With optB86b-vdW, we obtain for In2S2Br (C2/m, No. 12) a total magnetic moment per atom of 0.0 μB/atom.

Calculations on ScN6 (P63/m, No. 176) with DFT-r2SCAN yield a total magnetic moment per atom of 0.0 μB/atom.

Calculations on Ba3Sc2O5Te (P4/mmm) with DFT-HSE06 yield a total magnetic moment per atom of 0.0 μB/atom.

With r²SCAN+rVV10, we obtain for dipotassium triselenide (Immm, No. 71) a total magnetic moment per atom of 0.0 μB/atom.

Calculations on MgCd2TeO6 (P21/c, No. 14) with DFT-r2SCAN yield a total magnetic moment per atom of 0.0 μB/atom.

With vdW-DF3-opt2, we obtain for ThAl2C2 (P-3m1, No. 164) a total magnetic moment per atom of 0.0 μB/atom.

Calculations on Pd6SbTe2 (I4mm, No. 107) with DFT-r2SCAN yield a total magnetic moment per atom of 0.0 μB/atom.

Calculations on ZnIn2Te4 (I-4) with r²SCAN+rVV10 yield a total magnetic moment per atom of 0.0 μB/atom.

With DFT-r2SCAN, we obtain for BaGeH (Cmcm, No. 63) a total magnetic moment per atom of 0.0 μB/atom.

With DFT-r2SCAN, we obtain for BiBeO2F (P4mm, No. 99) a total magnetic moment per atom of 0.0 μB/atom.

Calculations on ZnSn2As3 (Imm2, No. 44) with r²SCAN+rVV10 yield a total magnetic moment per atom of 0.0 μB/atom.

Calculations on Li2MgCl4 (Cmmm, No. 65) with DFT-r2SCAN yield a total magnetic moment per atom of 0.0 μB/atom.

Calculations on Na2HgSnTe4 (I-42m, No. 121) with r²SCAN+rVV10 yield a total magnetic moment per atom of 0.0 μB/atom.

With DFT-r2SCAN, we obtain for orthorhombic SiS2 (Ibam) a total magnetic moment per atom of 0.0 μB/atom.

Calculations on zircon-type scandium orthovanadate with DFT-r2SCAN yield a total magnetic moment per atom of 0.0 μB/atom.

With DFT-r2SCAN, we obtain for trilithium hexafluorogallate (Cm, No. 8) a total magnetic moment per atom of 0.0 μB/atom.